Simulation summary

When the (11-20) surface of PdCuSn2 in P-3m1 (8.2 Å film) is calculated with N12 (remark: doubtful: it includes the strain energy of another functional's geometry), the surface energy is 0.97 J/m².

We ran HSE06 on a (001)-cut slab of intermetallic WPd₄ (ca. 8 Å thick) and found that its density of states within about 0.2 eV of the Fermi level is 0.566 states/eV per atom.

When the Zr(Ti) defect (site 5 of 5) in orthorhombic ordered Hf₀.₅Ti₂.₅CN₂ in Pmm2, #25 (substituted fraction x = 1/20) is calculated with MACE-MPA-0 (machine-learned potential), the substitution energy is 0.28 eV.

When the (11-20) surface of TiCrC in R3m (8.9 Å film) is calculated with LDA, the calculated band gap is 0.00 eV.

When Pd6Ag5Bi in Cmmm is calculated with PBEsol, the elastic Debye temperature is 255.1 K.

We ran PET-OMat-S (machine-learned potential) on the V(As)⁰ defect (site 5 of 5) in monoclinic In₂Ga₄PAs₅ in Cm, #8 (36-atom cell, chemical potentials of the pure elements) and found that its defect formation energy is 2.32 eV.

When the F(O) defect (next to 1 Ga and 2 Ta) in orthorhombic gallium orthotantalate (GaTaO₄) in Cmmm, #65 (substituted fraction x = 1/16) is calculated with PBEsol, the net spin moment of the cell is 0.969 μB and the largest spin moment on one atom is 0.162 μB.

When L21 TiCu₂Al is calculated with LDA, the density of states within about 0.4 eV of the Fermi level is 0.456 states/eV per atom.